DFT results

1. Li2NbO3 [C2/m]: r2SCAN average on-site force constant of Li 49 N/m, average on-site force constant of Nb 481 N/m, average on-site force constant of O 197 N/m